Computed values

SiO2/Si(001) (model 3), Si vacancy with added H (charge 0; spin moment 1 μB; 3.0 Å into the Si from the interface; nearest its centre are H at 0.6 Å, Si at 1.8 Å and Si at 2.1 Å) in a stack by PBEsol on HSE06 geometries (remark: atoms' shifts narrowly missed their lab check; one small model of the interface; atoms move off their sites) => defect-induced Si 2p BE shift without final-state effects (one atom 3.6 Å from the defect center, lower signed value of the 2 site types there) 0.00 eV, initial-state ΔBE(Si 2p) due to the defect (single atom, higher ΔBE of 2 site types 3.6 Å from defect center) 0.11 eV, defect-induced Si 2p BE shift without final-state effects (one atom 3.7 Å from the defect center, lower signed value of the 2 site types there) -0.11 eV, initial-state ΔBE(Si 2p) due to the defect (single atom, higher ΔBE of 2 site types 3.7 Å from defect center) 0.25 eV, initial-state shift in the 2p binding energy of one silicon atom caused by the defect centered 3.8 Å away 0.08 eV, defect-induced Si 2p BE shift without final-state effects (one atom 3.9 Å from the defect center, lower signed value of the 2 site types there) -0.05 eV
bulk InSb (F-43m) in which 3.12% of the indium sites are occupied by silicon (impurity density 4.5×10²⁰ cm⁻³), periodic array of neutral dopants, at the undoped r2SCAN+rVV10 lattice, site symmetry -43m by r2SCAN (remark: not checked against measurements) => average bond length around Si 2.650 Å, displacement Δr of Si relative to the host lattice site 0.00 Å, mean undoped-host bond length at the substitution site 2.824 Å
clean GaP(110) surface, reaction As4(g) → As4* (adsorption of a growth species), 1.25 nm² cell by r2SCAN+rVV10 => change in the cell's outward dipole (with the molecule adsorbed, from the slab before adsorption) 0.28 e Å
amorphous In-Zn-O with In:Zn = 2:1, In atom (bonded to 6 O at 2.07 to 2.38 Å) (the higher in coupling of 2 such), defect-free, quenched sample 7 by HSE06 on r2SCAN geometries (remark: such values missed their lab check, which had only other elements; a learned potential made the glass; the sign means little, as η is near 1) => C_Q(¹¹⁵In) 256 MHz
attack by H2O2, with retention of its O–O bond, that ruptures the Y–O bond of an YCl2(H2O)-OY(OH)2(H2O) cluster representing Y2O3 in aqueous medium, 3 further explicit waters, etchant at 1 mol/L, a path on which the metal first binds the new group by PBE0-D3(BJ)/SMD//B3LYP-D4 (remark: this method missed its lab check; the metal has fewer neighbors than in many solids, so may react far more easily than its film; the metal may hold too few waters; ωB97M-V's barriers on metals are below measured ones; forms with a further bridge, which can be much lower, were left out) => Gibbs free energy barrier at 25 °C (largest rise from the reactants or any preceding minimum) 37.2 kJ mol⁻¹, log10 of the Eyring rate constant per bond (s⁻¹) at 25 °C and 1 M etchant 6.3
ligand exchange Mo(N(CH3)2)4(g) + SiH2I2(g) → Mo(N(CH3)2)3I(g) + SiH2IN(CH3)2(g) by r2SCAN-D4//ωB97X-D3(BJ) (remark: not checked against measurements) => heat of reaction ΔH at 298 K -66.4 kJ mol⁻¹
amorphous In-Ga-O with In:Ga = 1:2, O atom (bonded to 3 In and 1 Ga; 2.73 Å from the defect) at an O vacancy holding one H (charge +1; as H on metal; the missing O was bonded to 1 In and 2 Ga; nearest metals Ga at 1.7 Å, In at 2.0 Å, Ga at 2.6 Å, Ga at 3.3 Å and In at 3.4 Å) by HSE06 on r2SCAN geometries (remark: such values missed their lab check; a learned potential made the glass) => ¹⁷O quadrupole coupling C_Q (eQV_zz/h) -3.24 MHz
gaseous SiH3SiH, name: silylsilylene by binary-encounter-Bethe (BEB) theory on G0W0 levels//ωB97X-D3(BJ) (remark: not checked against measurements) => electron energy at the peak of the ionisation cross section 53 eV
unsupported 8-cation-layer ZrO2 (112) slab cleaved from the tetragonal P42/nmc phase, indexed on a 3.6 × 3.6 × 5.2 Å cell, with 5 H2O taken up on each face per 37 Å² cell by r2SCAN+rVV10 (remark: this method missed its lab check; the bare film is only metastable; it may have no barrier to the lower form; only metastable) => ΔE_ads per H2O vs. the bare slab (exothermic if negative) -1.269 eV
amorphous In-Ga-O with In:Ga = 3:1, O atom (bonded to 2 In and 2 Ga; 2.64 Å from the defect) at an O vacancy (charge +2; the missing O was bonded to 2 In and 2 Ga; nearest metals Ga at 2.2 Å, Ga at 2.3 Å, In at 2.3 Å, In at 2.4 Å and Ga at 3.6 Å) by HSE06 on r2SCAN geometries (remark: such values missed their lab check; a learned potential made the glass) => ¹⁷O quadrupole coupling C_Q (eQV_zz/h) 1.06 MHz
MgZn7Se8 in F-43m, Er on Mg's site, an ordered alloy by HSE06 => distance between Er and its nearest neighbor Se in the +1 charge state 2.67 Å, Er off-site displacement, q = +1 0.03 Å
3C-silicon carbide in F-43m, cubic, Mo substitutional on Si, 3C polytype, charge +1, spin 1/2, about D2d symmetry, nucleus: Si with 4 C at 1.88 to 1.89 Å, 5.34 Å from the atom with the most spin, mean of 8 alike by PBEsol on HSE06 geometries => Voronoi spin population of the atom 0.001 electrons
zinc-blende GaAs in F-43m, interstitial O, charge -2, Td symmetry, local vibrational mode: the only one, 3-fold degenerate by r2SCAN => harmonic wavenumber shift Δν on substituting ¹⁸O for ¹⁶O at the defect's oxygen site -19.9 1/cm
indium phosphide in F-43m, cubic, substitutional As on the In site at the P-core 90° Shockley partial, Burgers vector 1/6⟨112⟩, line along ⟨110⟩, glide plane (111), core structure: glide set, with the double-period reconstruction, one defect per 16.7 Å of line by HSE06 on r2SCAN geometries (remark: the same calculation in r2SCAN missed its lab check in Si) => defect–dislocation binding energy at E_F = E_V + 0.55 eV, positive for attraction 0.79 eV, defect–dislocation binding energy at E_F = E_V + 1.35 eV, positive for attraction 1.78 eV
clean rutile GeO2(110), ordered monolayer of the sulfonic acid C12H26O3S (R-SO3H → RSO3* + H*, R = dodecyl, H* on a surface anion) by optB88-vdW on rev-vdW-DF2 geometries (remark: not checked against measurements; sensitive to the slab's thickness; a small difference, which magnifies errors) => incremental reaction energy per added molecule (2.80 → 3.74 nm⁻², negative if exothermic) -2.7 eV
zinc blende ZnSe in F-43m, cubic, Ge substitutional on Zn, net spin 0 μB at charge +2 and 1 μB at charge +1 by HSE06 => mass-weighted atomic displacement between the relaxed +2 and +1 charge states 3.14 amu^½ Å, largest single-atom relaxation between charge states +2 and +1 0.15 Å
amorphous Ga-Zn oxide (Ga:Zn = 5:1), Ga atom (bonded to 4 O and 1 H; to 4 O without the defect; 1.78 Å from the defect) at an O vacancy holding one H (charge -1; as H on metal; the missing O was bonded to 2 Ga and 1 Zn; nearest metals Ga at 1.4 Å, Ga at 1.8 Å, Zn at 2.8 Å, Ga at 3.2 Å and Ga at 3.3 Å) by r2SCAN (remark: such values missed their lab check; a learned potential made the glass; metals trap two of the electrons) => C_Q(⁷¹Ga) 21.2 MHz, electric field gradient asymmetry parameter 0.12
Si–O bond cleavage by aqueous H2PO4⁻ at Si(OH)2-O in the Si(OH)2O(SiH2O) ring (a cluster model of strained SiO2), 3 further explicit waters, etchant at 1 mol/L, associative path by LC-ωPBE-D3(BJ)/SMD//B3LYP-D4 (remark: this method missed its lab check) => Gibbs free energy barrier at 25 °C (largest rise from the reactants or any preceding minimum) 10.0 kJ mol⁻¹, log10 of the Eyring rate constant per bond (s⁻¹) at 25 °C and 1 M etchant 11.0
wurtzite aluminum nitride in P6_3mc, hexagonal, Ca substitutional on Al, charge 0, spin 1/2, about Cs symmetry, nucleus: Al with 4 N at 1.88 to 1.90 Å, 3.27 Å from the atom with the most spin by r2SCAN on HSE06 geometries => ²⁷Al quadrupolar coupling constant 1.77 MHz, Voronoi spin population of the atom -0.001 electrons
ruthenium aluminide in Pm-3m, cubic, Br interstitial defect, most stable site, Br next to 2 Al and 4 Ru, host Al displaced off the lattice sites, Br taken from HBr with release of H2 by RPBE on rescaled r2SCAN geometries (remark: not checked against measurements; the small cell strains the interstitial, raising its energy) => solution energy E_sol excluding zero-point energy 7.45 eV, energy of solution corrected for zero-point vibrations using r2SCAN frequencies 7.47 eV
reaction Hf(HCl)Cp(NH)Cl* → HfCp(NH)Cl* + HCl* on Hf/N-terminated HfN(100) by r2SCAN+rVV10//rev-vdW-DF2 (remark: the same calculation in rev-vdW-DF2 missed its lab check; only an estimate, as no saddle converged; a reactant or product has no intact minimum) => intrinsic activation energy of the surface step, from the adsorbed reactant 0.19 eV
Se-doped monoclinic Hf0.5Zr0.5O2 (P21/c) with Se on 1.56% of anion sites, stress-free, one quasi-random Hf16Zr16O63Se cell by r2SCAN+rVV10 (remark: not checked against measurements) => K_VRH 180 GPa, polycrystalline shear modulus in the Hill approximation 99 GPa
rock salt magnesium oxide, B substitutional on Mg paired with a B substitutional on Mg, charge -1, spin 1/2, about C2v symmetry, nucleus: O with 5 Mg at 1.91 to 2.06 Å, 2.54 Å from the atom with the most spin, mean of 2 alike by PBEsol on HSE06 geometries => ¹⁷O Fermi contact term -98.4 MHz, ¹⁷O dipolar hyperfine coupling T (A∥ = a_iso + 2T) -12.4 MHz, oxygen-17 quadrupole coupling constant (QCC) 2.01 MHz, Voronoi spin population of the atom 0.086 electrons
Ag at the W Σ3 (112) symmetric tilt GB with [1-10] tilt axis (bcc), one solute atom per 0.74 nm² by RPBE (remark: only its sign in r2SCAN was checked against measurements) => ΔW_sep per solute atom (Rice-Wang), solute at the most stable site of either fracture surface, negative for embrittlement -2.47 eV